Computed values

Calculations on Rh on the Sb site (Rh_Sb) in orthorhombic antimony selenide (Wyckoff position 4c, coordinated by 5 Se at an average distance of 2.84 Å) with HSE06 (remark: less sure for a partly filled d or f shell; a charge may not be stable) yield a transition level above valence band (-1/-4) of 1.27 eV and a transition level below conduction band (-1/-4) of 0.17 eV.